* indium vacancy (V_In) in the vicinity of the Al2O3/In0.5Ga0.5As(110) interface, d = 2.6 Å from interface 2 into In0.5Ga0.5As, bottom (110) face of In0.5Ga0.5As facing Al2O3, 4-fold As coordination: DFT-HSE06 (remark: one site in one model; the carrier is trapped on other atoms nearby; the defect moves or rebonds away from this site) net spin magnetic moment in charge state -2 1 μB, shortest As-As distance across the vacancy in charge state -2 3.45 Å, largest local magnetic moment by Hirshfeld analysis, on Ga, charge state -2 0.34 μB
* one H2 molecule on free-standing graphene with a trivacancy, in its physisorption well: RPBE-D3(0) on r²SCAN+rVV10 geometries (remark: the molecule can also react with the sheet) total m_spin 1 μB